Simulation summary

PET-OMAD-S (machine-learned potential) predicts that C1 Hf1 In1 Sc2 [P4/mmm] has a bulk modulus K of 112 GPa.

Measurements on SrCO3 (aragonite type, Pnma) find a refractive index of 1.62 (average over the principal directions). r²SCAN gives SrCO3 (strontium carbonate) [P21/m] a mean clamped-ion dielectric constant of 2.623 and a n_avg (long-wavelength limit, mean over directions) of 1.619.

SevenNet-l3i5+D3(BJ) (machine-learned potential) gives Ba2LuSbO6 [Fm-3m] a V/N of 14.7 Å³/atom.

GGA-PBEsol predicts that C1 Ta1 V1 [R3m] (remark: doubtful: the cell is unstable against strain in DFT) has an elastic constant C11 of 373.8 GPa, an elastic constant C12 of 140.9 GPa, an elastic constant C13 of 172.4 GPa, an elastic constant C33 of 338.5 GPa and an elastic constant C44 of -57.54 GPa.

When unstrained HfS2 (P-3m1) is measured, the band gap is 1.9 eV. GW (G₀W₀@r2SCAN) predicts that HfS2 [R-3m] (+0.5% uniaxial strain along [0001]) (remark: doubtful: the step to a band edge, which was taken from another method's bands, may not hold here) has a computed bandgap of 2.19 eV.

r2SCAN+rVV10 predicts that At1 Cl3 [Cmc21] has a computed lowest direct bandgap of 1.567 eV.

GGA-PBEsol predicts that Pd3 Zr1 [I4/mmm] has a lowest zone-center optical phonon frequency (negative if imaginary) of 141.1 cm⁻¹, a phonon-limited basal-plane resistivity at 300 K of 10.35 μΩ·cm, a phonon-limited resistivity along the c axis at 300 K of 9.221 μΩ·cm, an e-ph coupling constant of 0.152 and a mean free path of electrons at 300 K of 18.08 nm.

GGA-PBEsol gives Ru3 Ta1 Ti1 W1 [P3m1] (remark: without LO-TO splitting) a maximum zone-center phonon frequency (no LO-TO splitting) of 238 cm⁻¹.

optB88-vdW predicts that Ga1 Sb1 Se1 Te2 [C2/m] has an electronic DOS in a window of about ±0.2 eV centered on the Fermi energy of 0.081 states/eV per atom.

r²SCAN gives Mg1 S3 Te2 Zn4 [Cm] an ω_max(Γ) of the simulation cell of 344.7 cm⁻¹.

GGA-PBEsol predicts that ZrNi2Zn3 [P6/mmm] has a bulk resistivity at room temperature of 28.9 μΩ·cm.

r2SCAN+D3(BJ) predicts that HfS3 (hafnium trisulfide) [P21/m] (+1% uniaxial strain along [100]) has a strain-induced change in total energy of 0.689 meV per atom and an applied uniaxial stress (σ > 0 for tension) of 1.057 GPa.

PET-OMAD-S (machine-learned potential) gives Ag1 Ca2 In1 Se4 [I-42m] (remark: without LO-TO splitting) a maximum zone-center phonon frequency (no LO-TO splitting) of 220 cm⁻¹.

PET-OMat-S (machine-learned potential) predicts that Cr1 Ni4 [I4/m] (on the lattice of MoNi4) (remark: without LO-TO splitting) has a maximum zone-center phonon frequency (no LO-TO splitting) of 240 cm⁻¹.

r2SCAN+SOC gives Sc4HfTiIr6 [C2/m] (remark: doubtful: it includes the strain energy of another functional's geometry) a mixing energy relative to Sc2HfIr3 and Sc2TiIr3 in the Cmmm structure of 4.925 meV per atom.

GGA-PBEsol predicts that Mn1 Ni3 S4 [P-43m] (-1.5% biaxial strain in the (110) plane) has a V/N of 16.0 Å³/atom.